orthorhombic Ba2HfOS3 (space group Pnma, orthorhombic) was studied in r²SCAN, where its formation energy equals -2.4 eV per atom.

monoclinic Na3SrCrW2ReO12 (space group P2/c, monoclinic) was studied in r2SCAN+U, where its bulk modulus equals 157 GPa.